Simulation summary

crystal & theory & remark & result \\
\hline
a-SiBO$_x$N$_y$ (Si:B = 82:18, O:N = 75:25) & r2SCAN+rVV10 & a learned potential made the glass; the cells have voids & harmonic heat capacity (500 K) 1.00 J/(g K); harmonic heat capacity (600 K) 1.07 J/(g K) \\
a-H$_{0.4}$Si$_{0.3}$N$_{0.2}$O$_{0.1}$ (mass density 2.102 g cm⁻³) & r2SCAN+rVV10 & a learned potential made the glass & Cahill-Pohl minimum thermal conductivity at 300 K 1.2 W/(m K); Cahill-Pohl minimum thermal conductivity at high temperature 1.5 W/(m K); longitudinal speed of sound 6.23 km/s; transverse speed of sound 3.34 km/s \\